DFT results

According to HSE06, sulfur-site selenium (next to 3 Cd) in PbCd3S4 (space group Cm, no. 8) (1 out of 16) (remark: doubtful: it includes the strain energy of another functional's geometry) has an energy of substitution of 0.1 eV.
According to BEEF-vdW, tantalum-site bismuth in trirutile Ta2VO6 (1 out of 8) (remark: not the ground state; doubtful: it includes the strain energy of another functional's geometry) has an energy of substitution of 4.4 eV.
According to r²SCAN, magnesium-site nickel in zinc blende MgSe (1 out of 27) (remark: doubtful: the run may have ended in a false, metastable or unconverged electronic or spin state) has an energy of substitution of 3.4 eV.
According to r²SCAN, germanium-site antimony in half-Heusler ZrNiGe (space group F-43m, no. 216) (1 out of 8) has an energy of substitution of 0.4 eV.
According to r²SCAN, bismuth-site scandium in eulytine (Bi4Si3O12) (1 out of 8) has an energy of substitution of -5.4 eV.
According to TM, iodine-site chlorine in ZrIBr2 (space group Ama2, no. 40) (1 out of 8) (remark: doubtful: it includes the strain energy of another functional's geometry) has an energy of substitution of -0.8 eV.
According to r²SCAN, Ta substituting for Nb in PbNbF6 (space group Fm-3m) (1 in 4) has an energy of substitution of -0.2 eV.
According to r²SCAN, P substituting for Se (site 2 of 3) in Pb3SnSSe3 (space group Pmm2) (1 in 12) (remark: doubtful: the cells may differ in a second way, such as a distortion that only some of them made, so their differences needn't come from the stated change) has an energy of substitution of 1.4 eV.
According to SG4, Hg substituting for In (16-fold site) in In6Al7 (space group R-3m) (1 in 24) (remark: doubtful) has an energy of substitution of 0.2 eV.
At the r²SCAN+rVV10 level, palladium-site silver in CaPd4Ge2 (space group P42/mnm, no. 136) (1 out of 16) shows an energy of substitution of 1.0 eV.
According to HSE06, Sb substituting for Ge (4-fold site) in Sr2ScIr4Ge3 (space group P-4m2) (1 in 12) has an energy of substitution of -0.8 eV.
According to WC, silver-site nickel in LaAgCdP2 (space group P3m1, no. 156) (1 out of 9) (remark: doubtful: it includes the strain energy of another functional's geometry) has an energy of substitution of 0.3 eV.
At the PET-OMAD-S (machine-learned potential) level, scandium-site bismuth in ScHCl (space group R-3m, no. 166) (1 out of 8) (remark: doubtful: it includes the strain energy of another functional's geometry) shows an energy of substitution of 4.4 eV.
According to LDA, Pt substituting for Ti in B2 TiCo (space group Pm-3m) (1 in 16) (remark: doubtful: it includes the strain energy of another functional's geometry) has an energy of substitution of -1.0 eV.
According to PBEsol, antimony-site germanium (site 1 of 3) in Ga7P2As2Sb3 (space group Cm, no. 8) (1 out of 9) has an energy of substitution of 0.1 eV.
At the r²SCAN+SOC level, antimony-site tellurium in Sc4AsSbBi2 (space group P2/m, no. 10) (1 out of 4) (remark: doubtful: it includes the strain energy of another functional's geometry) shows an energy of substitution of -0.6 eV.
According to HSE06, magnesium-site aluminum (6-fold site) in Mg3Nb6O11 (space group P-3m1, no. 164) (1 out of 6) has an energy of substitution of 0.7 eV.
According to PBEsol, iridium-site titanium in IrO2 (space group Pa-3, no. 205) (1 out of 16) has an energy of substitution of -6.4 eV.
At the vdW-DF3-opt2 level, Hf substituting for Ti (3-fold site) in Ti3C2Si (space group P63/mmc) (1 in 24) (remark: doubtful: it includes the strain energy of another functional's geometry) shows an energy of substitution of 0.2 eV.
At the PET-MAD-S 1.6 (machine-learned potential) level, germanium-site tin in GeSi11 (space group C222, no. 21) (1 out of 4) shows an energy of substitution of 0.6 eV.
At the HSE06 level, gallium-site cadmium in ordered Ga0.25Al0.75Sb (space group P3m1, no. 156) (1 out of 4) shows an energy of substitution of 0.9 eV.
At the PET-OMat-S (machine-learned potential) level, As substituting for S in CsAcS2 (space group R-3m) (1 in 14) shows an energy of substitution of 3.1 eV.
At the PBEsol level, germanium-site gallium in willemite-type Zn2GeO4 (1 out of 6) shows an energy of substitution of 1.9 eV.
According to optB88-vdW, tellurium-site antimony in AuCuTeSe3 (space group P21/m, no. 11) (1 out of 4) (remark: doubtful: it includes the strain energy of another functional's geometry) has an energy of substitution of 0.6 eV.
At the r²SCAN+D3(BJ) level, sulfur-site bromine in BSF (space group P21/m, no. 11) (1 out of 16) (remark: doubtful) shows an energy of substitution of 2.2 eV.
According to LDA, carbon-site nitrogen in Hf2Ru6C (space group Fm-3m, no. 225) (1 out of 4) (remark: doubtful: it includes the strain energy of another functional's geometry) has an energy of substitution of -1.2 eV.
At the AM05 level, molybdenum-site scandium in scheelite-type SrMoO4 (1 out of 4) (remark: doubtful: it includes the strain energy of another functional's geometry) shows an energy of substitution of 5.0 eV.
According to mBEEF, Hg substituting for Ga (site 3 of 4) in Ga4Al3N5P2 (space group Cm) (1 in 8) (remark: doubtful: it includes the strain energy of another functional's geometry) has an energy of substitution of 3.6 eV.
At the OFR2 level, niobium-site bismuth in Hf2NbS3Te3 (space group P3m1, no. 156) (1 out of 4) (remark: doubtful: it includes the strain energy of another functional's geometry) shows an energy of substitution of 2.1 eV.
According to vdW-DF2, Si substituting for S in 2H-TaS2 (space group P63/mmc) (1 in 16) (remark: doubtful: it includes the strain energy of another functional's geometry) has an energy of substitution of 3.8 eV.
According to MS1, Mn substituting for Mg (next to 4 In and 8 Mg) in Mg6InAl (space group P4/mmm) (1 in 24) (remark: doubtful: it includes the strain energy of another functional's geometry) has an energy of substitution of 0.4 eV.
At the PET-OMat-S (machine-learned potential) level, gallium-site cadmium (site 3 of 4) in Ga6PSb5 (space group Pmm2, no. 25) (1 out of 24) shows an energy of substitution of 0.6 eV.